According to HSE06 ΔSCF on r²SCAN geometries, a Ga atom (neighbours O at 1.79, 1.88, 1.89 and 2.00 Å; nearest metal Ga at 3.01 Å) in amorphous In-Ga oxide (In:Ga = 1:5) (defect-free, quenched sample 4) (remark: not checked against measurements; a learned potential made the glass) has a core-electron binding energy shift ΔCEBE of Ga 2p from the Ga mean in the defect-free film of 0.03 eV.
At the LAK ΔSCF on r²SCAN geometries level, a Ga atom (neighbours O at 1.84, 1.85 and 1.86 Å; H at 1.62 Å; nearest metal Zn at 3.02 Å; 1.62 Å from the defect) at an O vacancy holding two H (charge +2; as one H on metal and a hydroxyl; the missing O was bonded to 2 Ga and 1 Zn; nearest metals Ga at 1.7 Å, Zn at 2.0 Å, Ga at 2.9 Å, Zn at 3.0 Å and Ga at 3.3 Å) in amorphous Ga-Zn oxide (Ga:Zn = 1:5) (remark: not checked against measurements; a learned potential made the glass; without the cell's charged background, about 0.2 eV higher per unit of positive charge) shows a core-electron binding energy shift ΔCEBE of Ga 2p from the Ga mean in the defect-free film of 0.44 eV.
According to r²SCAN ΔSCF, a Ga atom (neighbours O at 1.85, 1.88, 1.92, 1.94 and 2.23 Å; nearest metal Zn at 2.91 Å; 2.34 Å from the defect) at an O vacancy (charge +2; the missing O was bonded to 2 In and 1 Ga; nearest metals Ga at 2.3 Å, In at 2.5 Å, Zn at 2.6 Å, In at 2.9 Å and Zn at 3.2 Å) in amorphous InGaZnO<sub>4</sub> quenched at 3 K/ps (remark: not checked against measurements; a learned potential made the glass; includes a lasting rearrangement of the glass; without the cell's charged background, about 0.2 eV higher per unit of positive charge) has a core-electron binding energy shift ΔCEBE of Ga 2p from the Ga mean in the defect-free film of 0.34 eV.
At the r²SCAN ΔSCF level, a Ga atom (neighbours O at 1.81, 1.86, 1.94 and 2.18 Å; H at 1.68 Å; nearest metal Ga at 2.95 Å; 1.68 Å from the defect) at an O vacancy holding two H (charge +2; as one H on metal and a hydroxyl; the missing O was bonded to 3 Ga; nearest metals Ga at 1.9 Å, Ga at 2.0 Å, Ga at 2.1 Å, Zn at 3.0 Å and Ga at 3.1 Å) in amorphous gallium zinc oxide with an atomic Ga:Zn ratio of 5:1 (remark: not checked against measurements; a learned potential made the glass; without the cell's charged background, about 0.2 eV higher per unit of positive charge) shows a core-electron binding energy shift ΔCEBE of Ga 2p from the Ga mean in the defect-free film of 0.32 eV.
At the PBEsol ΔSCF on HSE06 geometries level, a Ga atom (bonded to 3 O at 1.88 to 2.10 Å and 1 Zn at 2.46 Å; 1.4 Å from the defect's centre; 2.7 Å into the amorphous InGaZnO4 from the interface) at an O vacancy (charge 0; 3.9 Å into the amorphous InGaZnO4 from the interface) in a stack of Al<sub>2</sub>O<sub>3</sub> on InGaZnO<sub>4</sub> (both amorphous) (remark: atoms' shifts narrowly missed their lab check; one small model of the interface; includes a wider rearrangement of the stack) shows a Ga 2p BE shift vs. the same atom without the defect of -0.83 eV, an initial-state contribution to the Ga 2p core-level shift relative to the same atom without the defect of -0.06 eV and a final-state component of the Ga 2p CLS vs. the same atom in the defect-free cell of -0.77 eV.
At the HSE06 ΔSCF on r²SCAN geometries level, a vacancy of P next to interstitial H in zinc-blende GaP (F-43m) (charge 0, atom: Ga with 1 H at 1.90 Å and 3 P at 2.32 to 2.41 Å, 1.9 Å from the defect) (remark: such values missed their lab check, which had only other elements; one k-point can split like atoms by about 0.3 eV) shows a change in gallium 2p binding energy from its perfect-crystal value of 0.44 eV.
At the r²SCAN ΔSCF level, a Ga atom (neighbours O at 1.91, 1.92, 1.94 and 2.02 Å; H at 1.60 Å; nearest metal Ga at 2.93 Å; 1.6 Å from the defect) at an O vacancy holding one H (charge -1; as H on metal; the missing O was bonded to 1 In and 2 Ga; nearest metals Ga at 1.7 Å, Ga at 2.1 Å, Ga at 2.5 Å, In at 3.2 Å and In at 3.4 Å) in a-In–Ga–Zn–O with cation ratio In:Ga:Zn = 1:2:1 (remark: not checked against measurements; a learned potential made the glass; metals trap two of the electrons, and in HSE06 such forms are almost never as stable as charge +1; includes a lasting rearrangement of the glass; without the cell's charged background, about 0.2 eV higher per unit of positive charge) shows a core-electron binding energy shift ΔCEBE of Ga 2p from the Ga mean in the defect-free film of -0.40 eV.
According to LAK ΔSCF on r²SCAN geometries, a Ga atom (with a share of the trapped electrons; neighbours O at 1.88, 1.90 and 1.93 Å; nearest metal Ga at 2.59 Å; 1.49 Å from the defect) at an O vacancy with one H 2.8 Å away (charge -1; as H on metal; the missing O was bonded to 2 Ga and 1 Zn; the metals nearest to the vacant site are Ga at 1.5 Å, Ga at 1.5 Å, Zn at 2.6 Å, Ga at 3.5 Å and Zn at 3.5 Å) in amorphous gallium zinc oxide with an atomic Ga:Zn ratio of 2:1 (remark: not checked against measurements; a learned potential made the glass; metals trap two of the electrons; without the cell's charged background, about 0.2 eV higher per unit of positive charge) has a core-electron binding energy shift ΔCEBE of Ga 2p from the Ga mean in the defect-free film of -0.39 eV.